Computed values

Compound & Method & Remark & W_ad (unrelaxed) [J/m2] & Interfacial separation d_int [Å] & Contact work function [eV] & Sheet-induced vacuum level shift [eV] \\
\hline
monolayer SnS2 on Ti(10-11) & r2SCAN+rVV10 & the sheet didn't stay whole & 9.514 & 0.988 & 4.126 & 1.397 \\
monolayer GeS on Ru(10-11) & r2SCAN+rVV10 & the sheet didn't stay whole & 3.675 & 1.689 & 5.032 & -0.852 \\
PtS2 monolayer/Ru(11-20) & r2SCAN+rVV10 & the sheet didn't stay whole & 5.393 & 1.37 & 4.463 & 1.143 \\
WSe2 monolayer/Ti(11-20) & r2SCAN+rVV10 & the sheet didn't stay whole & 1.847 & 2.309 & 3.281 & 0.852 \\